Simulation summary

crystal	space group	theory	calculated energy band gap [eV]
monoclinic Hg2OTe	Cm, no. 8	DFT-HSE06	0.0